First-principles data

* TiN (No. 225), in biaxial tension in (110), equal strains in the plane, free along its normal: r²SCAN small-strain biaxial modulus 632 GPa
* hydroxylated monoclinic HfO2(-111) with 2.3 terminal and 2.3 bridging OH/nm², reaction O-Hf(NMe2)3* + H2O → O-Hf(NMe2)2(OH)* + HNMe2 (co-reactant's ligand exchange; following O-H* + Hf(NMe2)4 → O-Hf(NMe2)3* + HNMe2; the grafted Hf is bonded to two O of the surface), 1.31 nm² cell: transition-state theory on r2SCAN+rVV10 (remark: this method missed its lab check on barriers; the barrier may be largely the molecule's release from another site) log10 of the rate in s⁻¹ per unoccupied site for gas-phase reactant at 1 Torr crossing the barrier at 400 °C 1.1, log10(k/s⁻¹) from the adsorbed state at 100 °C -5.7, log10(k/s⁻¹) from the adsorbed state at 200 °C -1.7, log10(k/s⁻¹) from the adsorbed state at 300 °C 0.9, log10(k/s⁻¹) from the adsorbed state at 400 °C 2.7
* gas-phase reaction CoCp2 + H2 → CoCpH + CpH: transition-state theory on PBE0-D3(BJ) (remark: not checked against measurements; the saddle lies below the separated products; a ground state's spin is unsure; the products need a change of spin; oxidative addition wasn't searched) log10(k′/s⁻¹), with k′ the pseudo-first-order rate constant at 100 Pa co-reactant and 200 °C -10.3, log10(k′/s⁻¹), with k′ the pseudo-first-order rate constant at 100 Pa co-reactant and 300 °C -7.7, log10(k′/s⁻¹), with k′ the pseudo-first-order rate constant at 100 Pa co-reactant and 400 °C -5.9
* Ge4Se3S (P-1), interstitial As, an ordered alloy: r2SCAN+rVV10 with HSE06 band edges (remark: a lower state may be missing) (+1/-1) transition level above the valence band 0.23 eV, (+1/-1) transition level below the conduction band 1.22 eV
* W in place of one Si atom 2.7 Å below the Si-terminated hexagonal MoSi2(10-11) surface: RPBE on rescaled rev-vdW-DF2 geometries (remark: the same calculation in rev-vdW-DF2 missed its lab check on pure metals) substitutional formation energy E_form (W supplied by solid tungsten, Si removed to solid silicon) 1.95 eV, segregation energy ΔE_seg referenced to a like site 4.5 Å beneath the surface (negative values favour this site) -0.49 eV
* wurtzite GaN with Lu on 25% of the cation sites, stress-free, one quasi-random Ga36Lu12N48 cell, single domain: PBEsol (remark: not checked against measurements) elastic stiffness coefficient c11 (Voigt notation) 266 GPa, elastic stiffness coefficient c12 (Voigt notation) 129 GPa, elastic stiffness coefficient c13 (Voigt notation) 113 GPa, elastic stiffness coefficient c33 (Voigt notation) 246 GPa, elastic stiffness coefficient c44 (Voigt notation) 72 GPa
* Al(N(CH3)2)F2(ads) on IrAl(110) terminated by a mixed Al/Ir layer: RPBE//rev-vdW-DF2 (remark: the same calculation in rev-vdW-DF2 missed its lab check) adsorption energy E_ads (negative = bound) -1.47 eV, formation energy relative to Al(s), CH4(g), NH3(g), HF(g) and H2(g) -1.87 eV
* Ba-doped polar orthorhombic ZrO2 (Pca2₁) with Ba on 6.25% of cation sites and charge-compensating vacancies on 3.12% of O sites, (111) film at -2% biaxial strain, one quasi-random Zr30Ba2O62 cell, single domain, axis 1 the long one and 3 along the polarization as counted from fluorite: r²SCAN (remark: not checked against measurements) effective piezoelectric coefficient d33,f of a clamped film along the film normal -12.11 pm/V
* CaBe2Ge2-type SrPd2Sb2, r2SCAN structure: PBEsol Sharvin conductance per unit area through the (001) plane 0.241 ×10¹⁵ S/m², Sharvin conductance per unit area through the (100) plane 0.458 ×10¹⁵ S/m², Sharvin conductance per unit area through the (110) plane 0.468 ×10¹⁵ S/m², Sharvin conductance per unit area through the (101) plane 0.438 ×10¹⁵ S/m², Sharvin conductance per unit area through the (111) plane 0.455 ×10¹⁵ S/m²
* amorphous SiO2 with 4.1 OH/nm², (cyclopentadienyl)tris(dimethylamido)hafnium adsorbed on a full inhibitor layer of HCOOH (bound by HCOOH + OH* → CHO2* + H2O; 4.1 per nm²), 1.45 nm² cell, gas at 10 Pa: transition-state theory on ωB97M-V//r2SCAN+rVV10 (remark: not checked against measurements; one patch of a glass that a learned potential made; the slab has a lower form; with estimated vibrations) log10 of the equilibrium fractional coverage of the molecular (non-dissociated) precursor state at 250 °C, ignoring its reactions -9.2
* an O vacancy in amorphous InGaZnO4 (cooled at 3 K/ps), 168-atom sample no. 8, Fermi level at the conduction band minimum, against ½O2: HSE06 (remark: a learned potential made the glass; not checked against measurements; corrected for the glass's own relaxation) ΔEf(min) + ΔEm(long-range) for charge state +2 3.86 eV
* α-Al2O3, N in an interstitial position (N(i)), charge +2, spin 1/2, about C1 symmetry, nucleus: O with 1 N at 1.33 Å and 3 Al at 1.90 to 2.13 Å, 1.33 Å from the atom with the most spin: PBEsol on HSE06 geometries (remark: a lower, rearranged state exists) isotropic ¹⁷O HFCC -3.75 MHz, ¹⁷O axial hyperfine parameter b with A∥ = a + 2b -20.3 MHz, nuclear quadrupole coupling constant of ¹⁷O -10.4 MHz, net unpaired spin inside the atomic Voronoi polyhedron 0.106 electrons
* grain-boundary Ru in fcc Cu (Σ9 asymmetric tilt, planes (111)/(-1-15), axis [1-10]), one solute atom per 1.00 nm²: r²SCAN (remark: not checked against measurements) solute segregation energy at the fracture surface, lowest-energy site of both surfaces, relative to a substitutional site in bulk Cu (negative means attraction to the surface) -0.04 eV
* electron-attachment-induced NH2 loss from gas-phase SnH(NH2)2 giving SnH(NH2)⁻: PBE0-D3(BJ)//ωB97X-D3(BJ) (remark: not checked against measurements) thermodynamic threshold energy at 0 K 1.03 eV
* amorphous indium gallium zinc oxide with an atomic ratio of In:Ga:Zn = 1:1:2, O atom (neighbours Zn at 1.98 Å (which has 4 O), In at 2.12 Å (4 O), In at 2.12 Å (6 O), In at 2.35 Å (5 O); 3.92 Å from the defect) at interstitial H (charge -1; as H on metal; nearest metals In at 1.8 Å, In at 1.9 Å, Zn at 2.2 Å, Zn at 2.9 Å and Zn at 3.2 Å): LAK on r2SCAN geometries (remark: such values missed their lab check; a learned potential made the glass; usually not the lowest form at this charge; includes a lasting rearrangement of the glass; the sign means little, as η is near 1) ¹⁷O NMR quadrupolar coupling parameter C_Q 2.41 MHz, η (EFG) 1
* clean Ru(0001), (1-ethyl-1,4-cyclohexadiene)(ethylbenzene)ruthenium adsorbed on a full inhibitor layer of (dimethylamino)trimethylsilane (bound by SiMe3(NMe2) → SiC5H14N* + ½ H2; 1.9 per nm²), 1.57 nm² cell: optB88-vdW//r2SCAN+rVV10 (remark: not checked against measurements) non-dissociative adsorption energy (negative if bound) -0.69 eV
* pair of neutral F and Nb atoms in vacuum, lowest electronic state found, the interaction energy over the bare nuclei's repulsion: scalar-relativistic r2SCAN (remark: not checked against measurements) screening function Φ(R = 0.5 Å) 0.0710, screening function Φ(R = 0.6 Å) 0.0480, screening function Φ(R = 0.7 Å) 0.0312, screening function Φ(R = 0.8 Å) 0.0201, screening function Φ(R = 0.9 Å) 0.0131, screening function Φ(R = 1 Å) 0.00852
* gaseous PtOCl, name: chlorooxoplatinum: ωB97X-D3(BJ) (remark: a ground state's spin is unsure) Hirshfeld charge on Pt 0.38 e, Hirshfeld charge on O -0.21 e, Hirshfeld charge on Cl -0.17 e, Pt Hirshfeld spin population 0.33, O Hirshfeld spin population 0.67, Cl Hirshfeld spin population 0.01
* 4H-SiC, substitutional Fe on the Si site (Fe(Si)), 4H polytype, charge -2, spin 2, on the hexagonal site of Si, about Cs symmetry, nucleus: Si with 4 C at 1.81 to 1.91 Å, 3.08 Å from the atom with the most spin: HSE06 (remark: sensitive to the k-mesh; the isotropic part lacks core polarization) weakest principal silicon-29 hyperfine coupling -4.44 MHz, median-magnitude eigenvalue of A(²⁹Si) -5.10 MHz, ²⁹Si A-tensor eigenvalue of greatest magnitude -6.45 MHz
* GaN (P63mc) with Zn on 6.25% of the Ga sites (2.7×10²¹ cm⁻³), periodic array of neutral dopants, at the undoped r2SCAN lattice: r²SCAN (remark: not checked against measurements) change in the hole Fermi energy due to spin-orbit coupling (measured down from the valence band edge, rigid-band undoped host, same hole count) 0.002 eV
* Sc(CH3NCH2)(N(CH3)2)2 adsorbed on Sc/Si-terminated ScSi(010) (axes c < a < b): optB88-vdW//rev-vdW-DF2 (remark: the same calculation in rev-vdW-DF2 missed its lab check; the program warned about an electronic state) E_f (vs. Sc(s), CH4(g), NH3(g), H2(g)) 0.32 eV
* thermal ALD of RuSi on Ru/Si-terminated CsCl-type RuSi(110) from Ru(acac)2(CO)2, then SiCl4, then H2, doses: 10 Pa for 2 s then 100 Pa for 10 s then 100 Pa for 10 s, with 5 s purges, acac: acetylacetonate: a mean-field microkinetic model on optB88-vdW//rev-vdW-DF2 (worse than guessing on published processes) (remark: this model missed its lab check; the model has no sink for the precursor's carbon, so any that stays limits growth; some by-products' volatility is assumed; saturation is unsure, as dense layers rebuild the surface; no growth of RuSi, with solid SiO2 favoured; that may be false, as this functional puts deposition too far uphill) net per-cycle Ru growth at 300 °C 0.014 atoms/nm², net per-cycle Si growth at 300 °C 0.021 atoms/nm²
* amorphous InGaO_x (In/Ga = 2/1), O atom (neighbours In at 2.06 Å (which has 4 O), In at 2.06 Å (4 O), In at 2.39 Å (6 O); 3.32 Å from the defect) at interstitial H (charge -1; as H on metal; nearest metals Ga at 1.8 Å, In at 1.8 Å, In at 2.9 Å, Ga at 3.0 Å and Ga at 3.3 Å): r²SCAN (remark: not checked against measurements; a learned potential made the glass; usually not the lowest form at this charge; without the cell's charged background, about 0.2 eV higher per unit of positive charge; with the core hole its sign may differ) initial-state O 1s core-level binding energy shift relative to the O average in the defect-free film -0.28 eV, initial-state O 1s core-level binding energy shift relative to the same atom in the defect-free structure 0.28 eV
* elementary step Al(CH3)2Cl* + * → Al(CH3)Cl* + CH3* on Mo(321): RPBE//rev-vdW-DF2 (remark: a lower path, on which other bonds change too, may exist; it probably has a faster way to split; further bonds break past the saddle) energy barrier for the surface reaction from the adsorbed initial state 0.34 eV, transition-state energy referenced to the vapor-phase reactant -1.06 eV
* gaseous HfCl4(AsH3), name: (arsine)tetrachlorohafnium: ωB97X-D3(BJ) Hirshfeld charge on Hf 0.55 e, least positive Hirshfeld partial charge among the chlorine atoms -0.20 e, most positive Cl net atomic charge by Hirshfeld partitioning -0.19 e, Hirshfeld charge on the arsine ligand 0.22 e
* amorphous Si3N4 with 4.3×10¹⁴ cm⁻² NH2 and 4.3×10¹⁴ cm⁻² NH, MoCl5 adsorbed on a full inhibitor layer of pinacolborane (bound by HBpin + H* → BC6H12O2* + H2; 1.7 per nm²), less one molecule per cell,, 1.16 nm² cell: rev-vdW-DF2//r2SCAN+rVV10 (remark: not checked against measurements; one patch of a glass that a learned potential made; the slab has a lower form) non-dissociative adsorption energy (negative if bound) -1.46 eV
* gas-phase reaction Si(CH3)3(NHSi(CH3)3) + SiH3NHSiH3 → Si(CH3)3(N(SiH3)2) + Si(CH3)3(NH2), second reactant: a molecular model of an imide bridge; surface modeled: silicon nitride: r2SCAN-D4//ωB97X-D3(BJ) (remark: not checked against measurements) enthalpy barrier at 298 K with respect to the free reactants on the singlet potential energy surface 130.4 kJ mol⁻¹
* fluorine interstitial defect in amorphous In-Ga-Zn oxide of metal composition In:Ga:Zn = 4:2:3, at a site where it rests at charge -1 as a fluoride ion, with F bonded to Zn at 2.01 Å, In at 2.35 Å, Zn at 2.46 Å, Fermi level at the conduction band minimum, against ½F2: HSE06 (remark: a learned potential made the glass; not checked against measurements; one site in one model) E_f (q = -1) -2.50 eV
* gas-phase dissociative ionization e⁻ + SiEt(OMe) → Si(OMe) + C2H5⁺ + 2 e⁻: PBE0-D3(BJ)//ωB97X-D3(BJ) (remark: not checked against measurements) thermodynamic threshold energy at 0 K 11.00 eV
* reactant complex of the gas-phase reaction Ru(C2H5)Cp(CO)2 + Si(OH)4 → Ru(OSi(OH)3)(C2H5)(CO)2 + CpH, singlet; second reactant: a molecular model of a silanol, in a model with no Si-H; surface modeled: silica: ωB97M-V//ωB97X-D3(BJ) (remark: not checked against measurements) enthalpy at 298 K with respect to the infinitely separated reactants -26.5 kJ mol⁻¹
* bare W(110) versus amorphous Si3N4 with 4.3 NH2 and 4.3 NH per nm², initial uptake of dichlorobis(cyclopentadienyl)hafnium after the inhibitor (dimethylamino)trimethylsilane (100 Pa; a layer with a one-molecule gap in each cell wherever it stays), precursor at 10 Pa: transition-state theory on r2SCAN+rVV10 (no better than guessing on published processes) (remark: this method missed its lab check on sticking probabilities; first steps on ideal surfaces, not a film's selectivity; one patch of a glass that a learned potential made; the limits are for a further step that takes 1 s or no time; the reference surface relaxed to a lower form; the slab has a lower form; this approach missed its lab check on selectivity; uptake on W(110) may be too high) lower limit of log10 r_uptake(W(110)) − log10 r_uptake(Si3N4) at 350 °C 5.6, upper end of the range of log10(rate on W(110) / rate on Si3N4) for uptake at 350 °C 6.7
* gas-phase dissociation YCl3(OMe2) → YCl3 + Me2O: r2SCAN-D4//ωB97X-D3(BJ) (remark: not checked against measurements) bond dissociation energy at 0 K 1.39 eV